Computed values

DFT-HSE06 predicts that ZnSbP [I2<sub>1</sub>2<sub>1</sub>2<sub>1</sub>] has a formation enthalpy of -0.09 eV/atom. DFT-r2SCAN predicts that NaLiTeO4 [I-4] (remark: doubtful: two programs disagree under PBEsol) has a formation enthalpy of -1.47 eV/atom. r2SCAN+rVV10 gives Y<sub>2</sub>TaNbO<sub>8</sub> [P2] (remark: doubtful: it includes the strain energy of another functional's geometry) a formation enthalpy of -3.62 eV/atom. DFT (LDA) predicts that CoFe<sub>7</sub> [Fm-3m] (remark: doubtful) has a formation enthalpy of -0.08 eV/atom. DFT-HSE06 gives BaCuGe [P-6m2] (remark: doubtful: it includes the strain energy of another functional's geometry) a formation enthalpy of -0.37 eV/atom. AM05 predicts that ordered Mg<sub>0.75</sub>Cd<sub>0.25</sub>Ge<sub>2</sub> [R-3m] has a formation enthalpy of 0.02 eV/atom. DFT (LDA) predicts that Cd<sub>2</sub>SiS<sub>4</sub> [I-42m] has a formation enthalpy of -0.72 eV/atom. DFT-r2SCAN predicts that Sr3GaO [Pm-3m] has a formation enthalpy of -1.37 eV/atom.